Calculated properties

isolated slab with 8 metal-atom layers built from bulk P21/c HfO2 in the (111) orientation, bare by r2SCAN+rVV10 (remark: not checked against measurements; the k-mesh can miss a band edge) → electron affinity (from the bulk band edge, mean of both faces) 2.84 eV
wurtzite GaN (space group P63mc), N on Ga's site, charge +3, spin 1/2, about Cs symmetry, nucleus: Ga with 4 N at 1.94 to 1.96 Å, 3.49 Å from the atom with the most spin by DD-PBE0 on HSE06 geometries (remark: the isotropic part lacks core polarization) → isotropic ⁶⁹Ga hyperfine coupling a -9.04 MHz, axial ⁶⁹Ga hyperfine coupling b (A∥ = a + 2b) 0.50 MHz
CoSi2 (space group Fm-3m), randomly placed Co vacancies, 12.1 per 100 lattice sites, or 36% of the Co sites by GGA-PBEsol → shortest distance from Co to the nearest Co 3.46 Å, shortest distance from Co to the nearest Si 2.23 Å, shortest distance from Si to the nearest Si 2.33 Å
bare α-quartz SiO2(0001), closed by siloxane bridges, recoil ejection of O from the surface, kick along the outward normal to the O atom, which has 2 O-Si bonds to the surface and is outermost, 1.44 nm² cell at 0 K by r2SCAN+rVV10 on r2SCAN geometries (remark: not checked against measurements) → frozen-atom removal energy (to take neutral O far away with every atom frozen) 9.10 eV
clean Mo(110) surface, reaction MoO2(acac)2 → C10H13MoO6* + H* (by C-H scission; MoO2(acac)2 = bis(acetylacetonato)dioxomolybdenum) at a full inhibitor layer of butanethiol (bound by BuSH → C4H9S* + ½ H2; 5.9 per nm²), less one molecule per cell,, 1.54 nm² cell by r2SCAN+rVV10 (remark: not checked against measurements; an unconfirmed saddle) → transition-state energy (relative to the separated reactants) 0.66 eV, activation barrier (from the adsorbed state) 1.53 eV, shift of the transition-state energy by the inhibitor (inhibited less uninhibited surface, each at its best site) 7.20 eV
amorphous indium gallium zinc oxide with an atomic ratio of In:Ga:Zn = 2:1:1, O atom (bonded to 1 In, 1 Ga and 1 Zn; 2.91 Å from the defect) at an O vacancy holding one H (charge -1; as H on metal; the missing O was bonded to 1 Ga and 2 Zn; nearest metals Zn at 1.6 Å, Ga at 1.6 Å, Zn at 2.2 Å, Zn at 2.6 Å and In at 3.3 Å) by r²SCAN (remark: not checked against measurements; a learned potential made the glass; the structure isn't a minimum in HSE06; it may ionize in a larger cell; metals trap two of the electrons, and in HSE06 such forms are almost never as stable as charge +1; without the cell's charged background, about 0.2 eV higher per unit of positive charge; with the core hole its sign may differ) → initial-state O 1s binding-energy shift (relative to its element's mean in the defect-free film) -0.30 eV, initial-state O 1s binding-energy shift (relative to the same atom without the defect) -0.14 eV
reaction Al(hfac)(CH3)* → Al(hfac)* + CH3* on Ru(0001), hfac: hexafluoroacetylacetonate by optB88-vdW//rev-vdW-DF2 (remark: the same calculation in rev-vdW-DF2 missed its lab check) → activation barrier from the adsorbed reactant 0.98 eV
MgO (space group Fm-3m), recoiling O atom, bonded to 6 Mg, 184-atom cell at 0 K, kicked along [0.2 -0.44 1], 26° from pointing at a bonded neighbour, on a line that passes 0.8 Å from the Mg atom 4.6 Å ahead by r2SCAN molecular dynamics → greatest kinetic energy of any other atom (after a recoil of 11.9 eV) 3.3 eV, greatest kinetic energy of any other atom (after a recoil of 17.2 eV) 4.9 eV, greatest kinetic energy of any other atom (after a recoil of 20.6 eV) 5.9 eV, greatest kinetic energy of any other atom (after a recoil of 24.8 eV) 7.0 eV, greatest kinetic energy of any other atom (after a recoil of 29.7 eV) 8.2 eV, greatest kinetic energy of any other atom (after a recoil of 35.7 eV) 9.4 eV
pair of neutral Se and Lu atoms in vacuum, lowest electronic state found, relative to the separate atoms by scalar-relativistic Hartree-Fock (remark: not checked against measurements) → interaction energy (1.4 Å apart) 36.46 eV, interaction energy (1.5 Å apart) 24.17 eV, interaction energy (1.6 Å apart) 15.59 eV, interaction energy (1.8 Å apart) 4.891 eV, interaction energy (2 Å apart) -0.329 eV, interaction energy (2.2 Å apart) -2.555 eV
adsorbed H2O on bare amorphous Al2O3, coverage 0.90 per nm², intact by r2SCAN+rVV10 (remark: one small patch, and a learned potential made the glass; at best metastable, as a reacted form is lower in r2SCAN+rVV10) → deformation energy of the surface 0.41 eV, deformation energy of the adsorbate 0.03 eV, interaction energy of the deformed adsorbate and surface -1.78 eV, nonlocal dispersion term of the adsorption energy -0.15 eV, zero-point energy change on adsorption 0.13 eV, highest harmonic wavenumber of the adsorbate 3657 cm-1
the gas-phase ion-pair formation e⁻ + EtCHO → CH3CH2CO⁺ + H⁻ + e⁻, parent molecule: propanal by CCSD(T)//ωB97X-D3(BJ) (remark: not checked against measurements) → thermochemical threshold energy at 0 K 9.81 eV
orthorhombic N2OSi2 (space group Cmc2_1), Ru diffusing interstitially, path: the lowest for long-range travel along one line, charge +1 by r²SCAN (remark: a rival form or path lies close; the supercell may bias an open shell's anisotropy; not checked against measurements) → migration barrier at a hydrostatic volume change of -1.5% 0.689 eV, migration barrier at a hydrostatic volume change of +1.5% 0.532 eV, migration barrier at -2% biaxial strain in the (001) plane 0.840 eV, migration barrier at +2% biaxial strain in the (001) plane 0.421 eV, migration barrier at -1% strain under uniaxial stress along [100] 0.611 eV, migration barrier at +1% strain under uniaxial stress along [100] 0.607 eV
clean TiN (100) facet, (benzene)(1,3-cyclohexadiene)ruthenium adsorbed on a full inhibitor layer of aniline (bound by aniline → C6H6N* + ½ H2; 4.5 per nm²), 1.78 nm² cell by r2SCAN+rVV10 → shortest distance from the molecule's C to an inhibitor's H 2.66 Å, height of the precursor's Ru above the undisturbed layer's top heavy atom 3.6 Å, net Bader charge of the adsorbed molecule 0.01 e
Hf0.5Zr0.5O2 (polar orthorhombic, No. 29) doped with La and Ta on 6.25% and 6.25% of the cation sites respectively, stress-free, one quasi-random Hf14Zr14La2Ta2O64 cell by HSE06 on r2SCAN+rVV10 geometries (remark: not checked against measurements) → theoretical band gap (counting any defect levels) 5.3 eV
4-layer stack of H-MoTe2 in AbA CaC AbA BaB stacking, sites lettered from the bottom, anions in capitals by r2SCAN+rVV10 (remark: not checked against measurements) → valence band maximum relative to the vacuum above (at Γ) -5.011 eV, share of the valence band maximum on layer 1 from the bottom 5 %, share of the valence band maximum on layer 2 from the bottom 26 %, share of the valence band maximum on layer 3 from the bottom 51 %, share of the valence band maximum on layer 4 from the bottom 19 %, conduction band minimum relative to the vacuum above (at 0.60 of the way from Γ to K) -3.998 eV
NH2⁺ + CuF + 2e⁻ fragmentation channel of gas-phase CuF(NH2) under electron impact by r2SCAN-D4//ωB97X-D3(BJ) (remark: not checked against measurements; the double hybrid and the other functionals disagree) → thermochemical threshold energy at 0 K 14.18 eV